Calculated properties

monoclinic HfO2(001) on amorphous SiO2, Hf atom (bonded to 6 O at 2.04 to 2.37 Å; 2.1 Å from the defect's centre; 1.5 Å into the monoclinic HfO2 from the interface) at an O vacancy (charge -2; 3.4 Å into the monoclinic HfO2 from the interface) in a stack by r2SCAN ΔSCF on HSE06 geometries (remark: atoms' shifts narrowly missed their lab check; one small model of the interface; the frozen core made Hf's shifts 21% too large in test molecules) -> core-level Hf 4f binding-energy shift (relative to the same atom without the defect) -1.96 eV
orthorhombic Hf0.5Zr0.5O2(100) on amorphous SiO2, Hf atom (bonded to 5 O at 1.98 to 2.34 Å and 1 H at 1.99 Å; bonded to the added H; 1.3 Å into the orthorhombic Hf0.5Zr0.5O2 from the interface) at an O vacancy with added 2 H (charge -2; 0.1 Å into the amorphous SiO2 from the interface) in a stack by PBEsol ΔSCF on HSE06 geometries (remark: atoms' shifts narrowly missed their lab check; one small model of the interface; the alloy is an ordered stand-in; the frozen core made Hf's shifts 21% too large in test molecules) -> core-level Hf 4f binding-energy shift (relative to the same atom without the defect) -1.12 eV, initial-state part of the Hf 4f shift (relative to the same atom without the defect) -0.73 eV, final-state (screening) part of the Hf 4f shift (relative to the same atom without the defect) -0.39 eV